{"formula": "SiH2 adsorbed on bare TiN(100)", "case": "coverage 0.86 per nm², intact", "xc": "rev-vdW-DF2", "remark": "the same calculation in r2SCAN+rVV10 missed its lab check", "adsorption energy (negative if bound) [eV]": -2.77}
{"formula": "Ru(cymene)(tmm) adsorbed on Ru(0001)", "case": "cymene: p-cymene, tmm: trimethylenemethane", "xc": "RPBE//rev-vdW-DF2", "remark": "the same calculation in rev-vdW-DF2 missed its lab check", "adsorption energy (negative if bound) [eV]": 1.04, "formation energy (against Ru(s), CH4(g) and H2(g)) [eV]": 17.42}
{"formula": "AlCl₃/a-SiO₂ (2.1 OSiMe3 nm⁻², 2.1 OH nm⁻²)", "case": "coverage 0.69 per nm², intact", "xc": "r²SCAN+rVV10", "remark": "not checked against measurements; distant slab atoms move, so it may depend on the cell's size; one small patch, and a learned potential made the glass; counts from the monomer, though the vapour can be largely dimers; the surface is metastable, as it has a lower form", "adsorption energy (negative if bound) [eV]": -1.76}
{"formula": "Ir(acac)3 on α-Al₂O₃(0001) bearing 15.3 nm⁻² bridging OH", "case": "coverage 0.73 per nm², intact", "xc": "RPBE-D3//r²SCAN+rVV10", "remark": "not checked against measurements", "adsorption energy (negative if bound) [eV]": -0.99}